Computed values

At the r2SCAN meta-GGA level, zincblende MgS shows a maximum squared thickness-shear coupling factor of 4.9 %, a largest effective e$_{31}$ of a substrate-clamped film of 0.31 C/m2 and a maximum thin-film energy harvesting figure of merit of 1.7 GPa. At the r2SCAN meta-GGA level, SrCuF$_{5}$ (C2/c, monoclinic) shows a cell volume per atom of 15 Å^3/atom.